Formula	Symmetry	Case	Method	Directionally averaged hole effective mass (harmonic mean) [m₀]	Strain-induced change in total energy [meV/atom]	Average in-plane stress (tensile positive) [GPa]
SrZnO2	R-3m, No. 166	(10-10)-plane biaxial strain: +1%	PBEsol	1.360	1.484	1.373